Simulation summary

At the r2SCAN molecular dynamics level, one impact of a neutral 14.3 eV Xe atom on clean (111) surface of platinum (impact at 45° to the surface normal on a slab at 0 K, incoming line at perpendicular distances of 1.31 and 1.61 Å from two uppermost Pt atoms, depth positive below the highest host atom and negative above) (remark: one trajectory, not a mean) shows a slab kinetic energy at 324.6 fs of 2.47 eV.
According to r2SCAN molecular dynamics, one impact of a neutral 50 eV Ar atom on Si(100)-(2×1), with one Cl on each dimer atom (incident at 75° from the normal, on a line that passes 0.97 Å from Cl 1.9 Å above the top and 0.70 Å from Cl 1.9 Å above the top, slab at 0 K, depths below the host's highest atom, negative above it) (remark: one trajectory, not a mean) has a slab kinetic energy at 0.8 fs of 0.00 eV, a slab kinetic energy at 5 fs of 0.00 eV, a slab kinetic energy at 9.2 fs of 0.00 eV, a slab kinetic energy at 13.4 fs of 0.00 eV, a slab kinetic energy at 17.6 fs of 0.00 eV and a slab kinetic energy at 21.7 fs of 0.00 eV.